SrSc2Se4 [Pnma], temperature: 300 by r²SCAN+rVV10 -> κL along the highest-κ direction at room temperature (r2SCAN, BTE) 5.05 W m-1 K-1, average LTC at room temperature excluding isotope scattering, from r2SCAN Boltzmann transport calculations 3.29 W m-1 K-1, fractional four-phonon contribution to the inverse lifetime of heat-carrying phonons at room temperature from Boltzmann transport theory at the r2SCAN level 7.7 %, phonon MFP at 50% of cumulative κL at room temperature from the Boltzmann transport equation with r2SCAN 20.8 nm, lattice contribution to the thermal conductivity along a at room temperature (Boltzmann transport, r2SCAN functional) 2.23 W m-1 K-1, b-axis κl at room temperature obtained by solving the BTE with the r²SCAN functional 5.05 W m-1 K-1
Ga₂BaTe₄ [P4/nbm], temperature: 300 by r²SCAN+rVV10 -> κL along the highest-κ direction at room temperature (r2SCAN, BTE) 2.83 W m-1 K-1, average LTC at room temperature excluding isotope scattering, from r2SCAN Boltzmann transport calculations 1.94 W m-1 K-1, fractional four-phonon contribution to the inverse lifetime of heat-carrying phonons at room temperature from Boltzmann transport theory at the r2SCAN level 7.7 %, phonon MFP at 50% of cumulative κL at room temperature from the Boltzmann transport equation with r2SCAN 37.8 nm, lattice contribution to the thermal conductivity along a at room temperature (Boltzmann transport, r2SCAN functional) 1.46 W m-1 K-1, b-axis κl at room temperature obtained by solving the BTE with the r²SCAN functional 1.46 W m-1 K-1